Crystal	Symmetry	System	Theory	Remark	Result	lab value
NbS2Cl2	C2/m, #12	isolated sheet, 1 ML	HSE06	-	E_vac − E_VBM 6.28 eV	-
MoTiS4	P-6m2, #187	Re-on-Mo substitution (ReMo), 1/4 substitution	rev-vdW-DF2	-	ΔE_sub 1.36 eV	-
GaAs(0001) slab	R-3m, #166	thickness t = 20.0 Å	PBEsol	-	surface energy 1.27 J/m²	GaAs (zinc-blende, F-43m): surface energy 0.86 J/m² ((110) face)
Y2C2IBr	-	isolated sheet	PBE	-	E_vac − EF 4.41 eV	-
ordered W0.5Mo0.5Te2	Pmmn, #59	-	rev-vdW-DF2	-	theoretical direct gap Eg,dir 0.793 eV	-
SnGeSb4Te8	C2/m, #12	-	rev-vdW-DF2	-	atomic volume 31.9 Å³ per atom	-
ZrMg4N4	P-43m, #215	Cu-on-Mg substitution (CuMg) (site 2 of 2), 1/16 substitution	B3LYP	doubtful	cell spin magnetic moment 0.250 μB; largest local spin magnetic moment μ_spin 0.039 μB	-
L12 Fe3Pt	Pm-3m	(111) surface, 4.2 Å film	PBE	doubtful: it includes the strain energy of another functional's geometry	surface energy 1.86 J/m²	-
Pd4S(1 0 0) slab	P-421c, #114	thickness t = 7.6 Å	r2SCAN	-	E_vac − EF 4.86 eV	-
orthorhombic PtSi(0 0 1) slab	-	thickness t = 5.9 Å	BLYP	doubtful: it includes the strain energy of another functional's geometry	surface energy 0.96 J/m²	-
Ta2Si(1 0 1) slab	I4/mcm, #140	thickness t = 7.9 Å	PBE	-	E_vac − EF 4.04 eV	-
Pd	-	-	r2SCAN	doubtful	N(E) within ~0.4 eV of EF 1.577 states/eV per atom	-